Simulation summary

PBEsol predicts that FNa3Te (space group Pm-3m, no. 221) (biaxially strained by -2.4% in the (001) plane) (remark: without LO-TO splitting) has a highest phonon wavenumber at q = 0 (without LO–TO splitting) of 296 1/cm.

PBEsol gives ClN2Sr2 (space group C2/c, no. 15) (remark: without LO-TO splitting) a highest phonon wavenumber at q = 0 (without LO–TO splitting) of 1292 1/cm.